amorphous-phase InGaZnO4, Zn atom (neighbours O at 1.90, 1.97 and 2.03 Å; H at 1.65 Å; nearest metal Ga at 2.97 Å; 1.65 Å from the defect) at an O vacancy holding two H (charge +2; as one H on metal and a hydroxyl; the missing O was bonded to 3 In and 1 Zn; nearest metals Zn at 1.7 Å, In at 2.2 Å, In at 2.3 Å, In at 2.5 Å and Zn at 3.0 Å) by HSE06 on r2SCAN geometries (remark: such values missed their lab check; a learned potential made the glass) → ⁶⁷Zn NMR quadrupolar coupling parameter C_Q -21.1 MHz, asymmetry η_Q of the quadrupole coupling tensor 0.58